When electrons in the conduction band of melilite-type Sr2ZnGe2OS6 is calculated with r2SCAN with spin–orbit coupling, the Seebeck coefficient S at room temperature and doping concentration 1e+18 cm⁻³ is -340 μV/K, the Seebeck coefficient S at room temperature and doping concentration 1e+19 cm⁻³ is -159 μV/K, the Seebeck coefficient S at room temperature and doping concentration 1e+20 cm⁻³ is -70 μV/K and the Seebeck coefficient S at room temperature and doping concentration 1e+21 cm⁻³ is -26 μV/K.